Computed values

PET-OMat-S (machine-learned potential) predicts that CoPtGe4 (R-3m) has an incompressibility of 119 GPa.
r²SCAN gives AlY2N3 (C2/m, No. 12) an incompressibility of 154 GPa.
Stillinger-Weber (force field) gives Cd5S3Te2 (R3m, No. 160) an incompressibility of 51 GPa.
PET-OMAD-S (machine-learned potential) predicts that AlZnAu2La (I-4m2, No. 119) has an incompressibility of 92 GPa.